First-principles data

zinc-blende GaP, nitrogen-silicon pair (NP–SiGa), defect charge of -1 by r2SCAN meta-GGA (remark: such values missed their lab check, which had only other elements; one k-point can split like atoms by about 0.3 eV) => mean initial-state P 2p binding energy shift of 2 atoms at 2.6 Å from the defect centre, relative to the pristine crystal -0.05 eV, initial-state shift in P 2p core-electron binding energy (ΔCEBE) from its perfect-crystal value, for a single atom 2.7 Å from the defect center -1.01 eV, mean initial-state Ga 2p binding energy shift of 2 atoms at 2.8 Å from the defect centre, relative to the pristine crystal -0.23 eV, initial-state shift in Ga 2p core-electron binding energy (ΔCEBE) from its perfect-crystal value, for a single atom 2.9 Å from the defect center -0.39 eV, Ga 2p BE(defective) − BE(pristine), initial state only, 2-atom mean for the lower-valued of 2 kinds of site at 4.0 Å from the defect centre -0.51 eV, average initial-state Ga 2p core-level shift (CLS, binding-energy scale) from pristine bulk for 2 atoms in the shell 4.0 Å from the defect center, higher in value of the shell's 2 environments -0.34 eV